* WLuO4(010) slab (P2/c), 5.5 Å thick layer: HSE03 work function Φ 3.6 eV
* Au4Ca5Ge(110) slab (P4/mmm), 7.5 Å thick layer: r²SCAN work function Φ 2.9 eV
* SrCuO2 (Cmcm), (100) surface, 7.2 Å film: r²SCAN (remark: doubtful) work function Φ 2.1 eV
* Ga4Cu2NiSr(10-10) slab (R-3m), 4.7 Å thick layer: r²SCAN work function Φ 3.8 eV
* Hf2Ge(101) slab (I4/mcm), 4.1 Å thick layer: GGA-PBEsol work function Φ 3.8 eV
* ZrTiCoPd, (110) film, about 8 Å thick (on the ordered crystal's own axes), with Fe for the outermost Co: HSE work function Φ 3.9 eV
* Sc3Y2(110) slab (I4/mmm), 7.1 Å thick layer: HSE work function Φ 2.7 eV
* Hg2Ca(11-20) slab (P6/mmm), 9.8 Å thick layer: HSE work function Φ 3.8 eV
* NiPt2Fe(100) slab (I-4m2), 5.6 Å thick layer: GGA-PBEsol work function Φ 5.1 eV
* InNiRhMg(110) slab (F-43m), 6.6 Å thick layer: r²SCAN work function Φ 4.3 eV
* VCr (Cmmm), (010) surface, 8.3 Å film: r2SCAN+rVV10 work function Φ 5.1 eV
* AgAuLa2Mg4(110) slab (Amm2), 6.0 Å thick layer: WC work function Φ 3.0 eV